We ran PBE on W2MoSi6 (Immm, No. 71) (remark: doubtful) and found that its density of states N(E) averaged over approximately E_F ± 0.2 eV is 0.089 states/eV per atom. We ran PBEsol on Cd3ZnSe4 (P3m1) and found that its length of lattice vector a is 4.216 Å and its unit-cell parameter c is 13.90 Å.